Computed values

Q: What does B2GP-PLYP-D3(BJ)//ωB97X-D3(BJ) give for the gas-phase dissociation MeSH → SMe + H (parent molecule: methanethiol) (remark: not checked against measurements)?
A: The bond dissociation energy at 0 K is 3.55 eV.

Q: What does r²SCAN-D4//ωB97X-D3(BJ) give for the gas-phase dissociation MoO2Cl2(NHMe2) → MoO2Cl(NHMe2) + Cl (remark: not checked against measurements)?
A: The bond dissociation energy at 0 K is 3.60 eV.

Task: estimate the PBE0-D3(BJ)//ωB97X-D3(BJ) result for F atom loss from gaseous CoHF2 to form CoHF (remark: not checked against measurements).
Answer: bond dissociation energy at 0 K 3.57 eV

Task: estimate the CCSD(T)//ωB97X-D3(BJ) result for Cl atom loss from gaseous TaHCl to form TaH (remark: not checked against measurements; includes a large, rough spin-orbit shift; a ground state's spin is unsure).
Answer: bond dissociation energy at 0 K 4.72 eV